DFT results

Crystal, System, Theory, Remark, Result
pristine TiN(100), "dicarbonyl(cyclopentadienyl)(ethyl)ruthenium adsorbed on a full inhibitor layer of butanethiol (bound by BuSH → C4H9S* + ½ H2; 5.6 per nm²), supercell area of 1.78 nm²", r²SCAN+rVV10, its electronic state is in doubt; the reference layer relaxed to a lower form, "shortest distance from the molecule's O to an inhibitor's H 2.54 Å; vertical position of the precursor's Ru atom relative to the topmost non-hydrogen atom of the unperturbed layer, positive above 3.7 Å; net Bader charge on the adsorbed molecule -0.01 e"
amorphous SiO₂ with 4.1 OH/nm², "reaction O-H* + SiH2I2 → O-SiHI2* + H2 at a full inhibitor layer of (dimethylamino)trimethylsilane (bound by SiMe3(NMe2) + H* → SiC3H9* + C2H7N; 2.8 per nm²), supercell area of 1.45 nm²", ωB97M-V//r²SCAN+rVV10, not checked against measurements; one patch of a glass that a learned potential made; the slab has a lower form, "TS energy relative to separated reactants 1.78 eV; barrier height measured from the adsorbed state 2.29 eV; change in transition-state energy on inhibition, inhibited minus uninhibited, most favourable site on each surface 0.95 eV; adsorbed-product state energy with respect to the isolated reactants -0.65 eV; reaction energy to the fully separated products, referenced to the separated reactants -0.65 eV"
amorphous HfO₂ with 6.7 OH/nm², "reaction C6H9* + H2O → BuCCH + OH* at a full inhibitor layer of 1-hexyne (bound by BuCCH + OH* → C6H9* + H2O; 5.0 per nm²), at a gas pressure of 10 Pa, in a 1.19 nm² simulation cell", transition-state theory on r²SCAN+rVV10, this method missed its lab check on layers' densities and losses; one patch of a glass that a learned potential made; other bonds change too; the reference surface relaxed to a lower form, "E_a(from adsorbed state, 250 °C) in the Arrhenius rate law 0.56 eV; log10 of the frequency factor for reaction of the adsorbed molecule in s⁻¹ at 250 °C 13.3; log k (base 10, k in s⁻¹) for the surface reaction from the adsorbed state at 250 °C 7.9; log10 of the backward rate constant (s⁻¹) at 250 °C 4.6; log10 of the reactive sticking probability at 250 °C -1.0"
"W(110), with half a layer of O in threefold hollows (2×1)", "reaction MoO2Cl2 → MoO2Cl* + Cl* at a full inhibitor layer of aniline (bound by aniline → C6H6N* + ½ H2; 3.5 per nm²), less one molecule per cell,, 1.70 nm² cell", optB88-vdW//r²SCAN+rVV10, not checked against measurements, adsorbed-product state energy with respect to the isolated reactants -1.94 eV
Ru(0001)-(1×1)-H with H in fcc sites, "RuO4 adsorbed, supercell area of 1.01 nm²", r²SCAN+rVV10, "not checked against measurements; a lower, reacted state exists; includes a rearrangement of the surface", ΔE_ads for the molecularly adsorbed state (negative = stable) -1.07 eV
Cu(111) (clean surface), "bis(cyclopentadienyl)dimethylhafnium adsorbed on a full inhibitor layer of aniline (bound by aniline → C6H6N* + ½ H2; 5.4 per nm²), less one molecule per cell,, supercell area of 1.48 nm²", optB88-vdW//r²SCAN+rVV10, not checked against measurements, ΔE_ads for the molecularly adsorbed state (negative = stable) -0.75 eV